Computed values

an O vacancy with added NH near the interface of amorphous La₂O₃ on amorphous SiO₂ (a-La₂O₃ side of interface 1, d = 0.5 Å) was studied in HSE06 (remark: one site in one model; not checked against measurements), where its NH-radical binding energy (bound if >0), q = +1 before and after binding equals 4.79 eV, its NH-radical binding energy (bound if >0), q = 0 before and after binding equals 5.95 eV and its energy required to remove the bound NH as a free radical with the electron chemical potential at mid-gap of amorphous La₂O₃ equals 5.95 eV.
an O vacancy with added NH near the interface of amorphous Al₂O₃ on amorphous SiO₂ (a-Al₂O₃ side of interface 1, d = 0.6 Å) was studied in HSE06 (remark: one site in one model; a lower structure may be missing; not checked against measurements), where its NH-radical binding energy (bound if >0), q = +2 before and after binding equals 2.06 eV and its binding energy relative to an isolated NH radical (positive if bound) with the Fermi level at the valence band maximum of amorphous Al₂O₃ equals 2.06 eV.
Within r2SCAN, an O vacancy with added NH near the interface of amorphous HfO2 on amorphous InGa3Zn2O8 (0.7 Å into the amorphous InGa3Zn2O8 from interface 1) (remark: one site in one model; a nearby site is lower; a lower state of another sort isn't counted; a lower structure may be missing; the passivant doesn't stay bonded at the defect; the defect moves or rebonds away from this site; includes a wider rearrangement of the stack; not checked against measurements) is found to have a binding energy relative to an isolated NH radical (positive if bound) with the Fermi level at the valence band maximum of amorphous InGa₃Zn₂O₈ of 8.20 eV and an energy required to remove the bound NH as a free radical with the electron chemical potential at mid-gap of amorphous InGa₃Zn₂O₈ of 4.78 eV.
Within HSE06, an O vacancy with added NH near the interface of Al2O3 on cation-terminated In0.5Ga0.5As(001) (distance into In₀.₅Ga₀.₅As from interface 1: 0.1 Å (upper cation-terminated (001) face of In₀.₅Ga₀.₅As, Al₂O₃ overlayer)) (remark: one site in one model; includes a wider rearrangement of the stack; not checked against measurements) is found to have a NH-radical binding energy (bound if >0), q = 0 before and after binding of 4.14 eV, a binding energy of NH (positive for bound) referenced to the free NH radical, E_F at the valence-band maximum of In₀.₅Ga₀.₅As of 4.14 eV, a NH binding energy vs. the free radical, positive when bound, E_F at In₀.₅Ga₀.₅As mid-gap of 4.14 eV and a binding energy relative to the gas-phase NH radical (positive when bound), Fermi energy at the CBM of In₀.₅Ga₀.₅As of 4.14 eV.